TaMoN2 (P-3m1), (10-10) surface, 4.9 Å film by LDA -> vacuum work function 4.93 eV
CrB-type calcium monosilicide, (001) surface plane, t_film = 7.7 Å by r²SCAN -> vacuum work function 3.53 eV
RuAl, (110) film, about 12 Å thick, with Zr for the outermost Al by LDA -> vacuum work function 4.63 eV
Hf₃CoPd₂Ge₃ (Amm2), (010) surface plane, t_film = 17.7 Å by PBE -> vacuum work function 3.69 eV